Calculated properties

* a-In-Ga-O (cation ratio In:Ga = 1:5), O atom (bonded to 4 Ga; 2.56 Å from the defect) at interstitial H (charge +1; as a hydroxyl; nearest metals Ga at 2.3 Å, Ga at 2.5 Å, Ga at 2.5 Å, Ga at 2.7 Å and Ga at 3.2 Å): HSE06 on r2SCAN geometries (remark: such values missed their lab check; a learned potential made the glass) electric quadrupole coupling constant C_Q of the O-17 nucleus -3.30 MHz
* the aqueous conversion of [WO2(C2HO4)(C2O4)(OH)]²⁻ (distorted octahedral, singlet, ligand bound by 3 carboxyl O, protonated at carboxyl O) to [WO2(C2O4)2]²⁻ (octahedral, singlet, ligand bound by 4 carboxyl O), balanced by liquid water; ligand, in any protonation state: oxalate: r2SCAN-D4/SMD//B3LYP-D4 with no outer waters (remark: not checked against measurements) change in standard Gibbs free energy at 25 °C -16.0 kJ mol⁻¹
* amorphous In-Zn oxide (In:Zn = 2:1), O atom (bonded to 4 In; 2.88 Å from the defect) at interstitial H (charge -1; as H on metal; nearest metals Zn at 1.9 Å, In at 2.0 Å, Zn at 2.1 Å, Zn at 2.8 Å and In at 3.3 Å): LAK on r2SCAN geometries (remark: such values missed their lab check; a learned potential made the glass; usually not the lowest form at this charge) electric quadrupole coupling constant C_Q of the O-17 nucleus 2.35 MHz
* clean AlN(10-10) slab, Ti atom (in C6H18N3Ti; bonded to 3 N, and to 2 N of the surface) of the adsorbed product of the step Ti(NMe2)4 → Ti(NMe2)3* + NMe2*, surface concentration Γ = 1.08 nm⁻²: HSE06 ΔSCF on r2SCAN+rVV10 geometries (remark: not checked against measurements; the product may have lower forms; less sure, as electrons probably drifted into a level that the hole pulls down; less sure for a transition metal in a compound) core-level Ti 2p3/2 binding-energy shift (relative to Ti bonded to 4 N in gaseous Ti(NMe2)4) 0.89 eV
* protonolysis reaction SiH2Cl2(g) + CH3CH2OH(g) → SiHCl2OCH2CH3(g) + H2(g): transition-state theory with Eckart tunneling on PW6B95-D3(BJ)//ωB97X-D3(BJ) (remark: the same calculation in ωB97M-V missed its lab check on rates) log10(k∞/cm³ molecule⁻¹ s⁻¹) at 100 °C -29.1, log10(k∞/cm³ molecule⁻¹ s⁻¹) at 200 °C -26.2, log10(k∞/cm³ molecule⁻¹ s⁻¹) at 300 °C -24.3, log10(k∞/cm³ molecule⁻¹ s⁻¹) at 400 °C -22.9
* zinc blende Ge0.5Si0.5, substitutional W on the Si site, ordered approximant, q = -1 defect with 1 unpaired e⁻, 1E20 defects/cc, free-carrier scattering not included: r2SCAN + T-matrix and Boltzmann transport (remark: this method missed its lab check on dopants that give free carriers; leaves out scattering by the defect's spin or reorientation; the real, disordered material conducts heat much less well; the force constants are rough; sensitive to a small gap between the defect's levels) average phonon-defect scattering rate at 0.5 THz due to force-constant changes only 0.050 ns⁻¹, average phonon-defect scattering rate at 1 THz due to force-constant changes only 0.71 ns⁻¹, average phonon-defect scattering rate at 1.5 THz due to force-constant changes only 3.2 ns⁻¹, average phonon-defect scattering rate at 2 THz due to force-constant changes only 11 ns⁻¹, average phonon-defect scattering rate at 3 THz due to force-constant changes only 100 ns⁻¹, average phonon-defect scattering rate at 4 THz due to force-constant changes only 69 ns⁻¹
* mixed adlayer of H2S, SH and H on sphalerite-structure ZnS(110), formed by adsorbing one molecule per top-layer Zn and dissociating a third of the molecules, band of the antisymmetric S-H stretch of hydrogen-bonded SH2 bonded to Zn (one mode per cell) at the reacting site after the step S-H* + MoO2Cl2 → S-MoO2Cl* + HCl, A_cell = 1.2 nm²: r2SCAN+rVV10 (remark: the product may have lower forms) harmonic vibrational wavenumber ν̃ 2323 1/cm, ν̃_harm with H replaced by ²H 1671 1/cm
* diamond cubic elemental silicon (Fd-3m, No. 227), Au at a substitutional site paired with Na in an interstitial position, charge -1, spin 1/2, about C1 symmetry, nucleus: Si with 3 Si at 2.34 to 2.42 Å, 1 Au at 2.50 Å and 1 Na at 2.77 Å, with the most spin: PBEsol on HSE06 geometries (remark: the isotropic part lacks core polarization) isotropic part of the ²⁹Si hyperfine tensor -141 MHz, ²⁹Si dipolar hyperfine coupling T (A∥ = a_iso + 2T) -24.6 MHz
* the reaction Al(EtCp)I* → Al(EtCp)* + I* on Al-terminated NiAl(100): rev-vdW-DF2 (remark: this method puts whole depositions too far uphill; an adsorbate's ring lies on the surface, and has nearly left its metal) energy of reaction with all species adsorbed separately -0.33 eV
* surface reaction MoOCl4_ads → MoOCl3_ads + Cl_ads on Mo(321) with 5.4 × 10¹⁴ cm⁻² of preadsorbed Si, lateral cell area: 1.11 nm²: harmonic transition-state theory on optB88-vdW//rev-vdW-DF2 (remark: the same calculation in rev-vdW-DF2 missed its lab check on clean surfaces' barriers; may be too fast, as any rise to the separated fragments isn't counted; further bonds break past the saddle) log₁₀ of the surface reaction probability per collision from the gas phase at 300 °C 0.0
* a single Fe adatom on Cu(100): transition-state theory on r2SCAN+rVV10 (remark: this method missed its lab check on barriers; the prefactor is assumed, and may be tenfold off) rate per path of the adatom exchange mechanism with a surface-layer atom at 25 °C 0.050 s⁻¹, rate per path of the adatom exchange mechanism with a surface-layer atom at 100 °C 32 s⁻¹, rate per path of the adatom exchange mechanism with a surface-layer atom at 250 °C 50000 s⁻¹, rate per path of the adatom exchange mechanism with a surface-layer atom at 400 °C 3e+06 s⁻¹
* bixbyite diindium trioxide, substitutional Co on the In site, In site (S6), charge +1, total moment 1 μB: PBEsol (remark: sensitive to a small gap between the defect's levels) on-site spring constant k_min of cobalt in the most compliant direction 17.9 eV/Å², on-site force constant of Co along the intermediate principal axis 24.9 eV/Å², largest eigenvalue of the on-site force-constant matrix of Co 24.9 eV/Å²
* H-elimination step cyclo[CH2CH2CHCHCH2CHCHCH]* → cyclo[CCHCH2CH2CHCHCH2CH]* + H* on an Pt(111) slab: harmonic transition-state theory on r2SCAN+rVV10//rev-vdW-DF2 (remark: the same calculation in rev-vdW-DF2 missed its lab check on barriers) decadic logarithm of the forward rate coefficient in s⁻¹ at 200 °C 8.1, decadic logarithm of the forward rate coefficient in s⁻¹ at 300 °C 9.0, decadic logarithm of the forward rate coefficient in s⁻¹ at 400 °C 9.7, log10 of the reverse rate constant in s⁻¹ at 300 °C, per site at unit coverages 6.9
* adsorbed H2 on CoAl(110) (mixed Al/Co termination, CH3 precoverage 7.7 nm⁻²), lateral cell area: 0.91 nm²: r2SCAN+rVV10//rev-vdW-DF2 (remark: the same calculation in rev-vdW-DF2 missed its lab check on clean surfaces; it may split as it lands; the slab's lower magnetic state isn't used) adsorption energy ΔE_ads (exothermic negative) -0.06 eV
* amorphous oxide with a metal composition of In:Ga:Zn = 2:1:1, O atom (bonded to 2 In and 1 Ga; 2.65 Å from the defect) at interstitial H (charge +1; as a hydroxyl; nearest metals Zn at 2.6 Å, In at 2.7 Å, In at 3.0 Å, In at 3.0 Å and In at 3.0 Å): r²SCAN (remark: not checked against measurements; a learned potential made the glass; includes a lasting rearrangement of the glass; without the cell's charged background, about 0.2 eV higher per unit of positive charge; with the core hole its sign may differ) O 1s binding energy shift without final-state effects, relative to the O average in the defect-free film -0.48 eV, initial-state contribution to the O 1s binding energy shift, referenced to the same atom with no defect present -0.29 eV
* β-Si3N4(0001) with 6.0 NH2 and 6.0 NH per nm², reaction NH2* + H2O2 → OOH* + NH3 (surface group's replacement), 1.50 nm² cell: HSE06-D3(BJ)//r2SCAN+rVV10 (remark: not checked against measurements) initial-state adsorption energy ΔE_ads (negative if energetically favourable) -0.64 eV, reaction energy from separated reactants to separated products -0.29 eV, overall reaction energy at the most favourable site found (isolated reactants → isolated products) -0.61 eV, relative energy of the adsorbed product state before desorption (separated reactants = 0) -0.59 eV, desorption energy of the gas-phase product 0.30 eV
* gas-phase protolysis TaH3Cp2 + CH3OH → TaH2(CH3O)Cp2 + H2: ωB97X-D3(BJ) entropy of reaction at 298 K and 1 bar -37.5 J/(mol K), change in zero-point energy on reaction -17.6 kJ mol⁻¹
* α-Al2O3 (R-3c), C on Al's site next to C on O's site, in its lowest form at each charge: HSE06 (remark: not checked against measurements) charge-state -1 relaxation volume, Fermi level pinned to the valence band edge 3.3 Å³, ΔV_rel (q = -1, EF = EC) -4.9 Å³, sensitivity of the defect formation energy to biaxial tensile strain in the (001) plane, charge state -1, electron chemical potential at the VBM -44 meV/%, minimum ∂E_form/∂ε over orientations, uniaxial tension along [100] with lateral relaxation, charge state -1, Fermi level at Ev -26 meV/%, formation energy change per unit tensile strain under [100] uniaxial stress, highest value over orientations, q = -1, EF at the valence band maximum -10 meV/%
* α-cristobalite SiO2(101) slab bearing 4.9 single silanols (≡Si-OH) per square nanometer of surface, band of the O-H stretch of hydrogen-bonded OH bonded to Si (one mode per cell) at the reacting site after the step O-HfBr3* + NH3 → O-HfBr2(NH2)* + HBr (earlier: HfBr4 binds at O-H and loses Br as HBr), A_cell = 1.6 nm²: PBEsol (remark: not checked against measurements; another conformer than in r2SCAN+rVV10; the product may have lower forms) IR band intensity per simulation cell (electric field along the surface normal) 420 km/mol
* aqueous cleavage of the Ge-Si bond of Ge(OH)2-Si on an edge of a ten-atom cage cut from silicon and capped with H, as on a (100) face, with Si elsewhere (a cluster model of SiGe) by HF2⁻, 1 M etchant, 3 more waters treated explicitly, associative channel: ωB97M-V/C-PCM//B3LYP-D4 (remark: this method missed its lab check; ωB97M-V's barriers for Ge and SiGe are far above those from measured etch rates) Gibbs energy of activation at 25 °C taken as the largest increase from the reactants or any preceding minimum 119.3 kJ mol⁻¹, log10 of the pseudo-first-order Eyring rate constant per bond in s⁻¹ at 25 °C and 1 mol/L etchant -8.1
* polar o-phase (Pca21) Hf0.5Zr0.5O2 (111) layer between two grounded Ir (111) contacts, 6 cation planes thick, ordered alloy, fcc Ir strained to fit the film, abrupt single-domain model, polarization counted from cubic fluorite, with 1/2 O removed and 1/2 N added for each outermost cation at its top interface, polarized away from the top interface, at the interface that the polarization points toward: r2SCAN+rVV10 (remark: not checked against measurements) areal density of contacts between oxygen in the film and iridium in the electrode 6.6 per nm², minimum d(O–Ir) across the interface (film O, electrode Ir) 2.04 Å, average O–Ir contact length (O in the film, Ir in the electrode) 2.09 Å, areal density of contacts between zirconium in the film and iridium in the electrode 15.5 per nm², minimum d(Zr–Ir) across the interface (film Zr, electrode Ir) 2.86 Å, average Zr–Ir contact length (Zr in the film, Ir in the electrode) 3.30 Å
* protonolysis reaction Ga(CH3)2F(g) + HF(g) → Ga(CH3)F2(g) + CH4(g): r2SCAN-D4//ωB97X-D3(BJ) ΔrH(298 K) -106.3 kJ mol⁻¹
* a shorted capacitor of polar (Pca21) Hf0.5Zr0.5O2 (111) between Rh(111) electrodes, 6 cation planes thick, ordered alloy, fcc Rh strained to fit the film, abrupt single-domain model, polarization counted from cubic fluorite, with 1 O added for each outermost cation at its top interface: LDA on r2SCAN+rVV10 geometries (remark: not checked against measurements; such voltages were far off in lab checks, mostly with the wrong sign) internal bias voltage at zero displacement field (top minus bottom electron barrier height) 0.58 V
* amorphous HfO2 with 6.7 OH per nm², reaction O-H* + TiCl4 → O-TiCl3* + HCl (first ligand exchange), 1.19 nm² cell: r2SCAN+rVV10 (remark: one patch of a glass that a learned potential made) slab HOMO energy vs. vacuum before reaction -5.68 eV, vacuum-referenced LUMO level of the slab prior to the reaction -1.43 eV, highest occupied level of the slab relative to the vacuum level after the reaction and removal of any gaseous product -6.37 eV, E_LUMO of the reacted slab vs. vacuum (any gas-phase product removed) -3.73 eV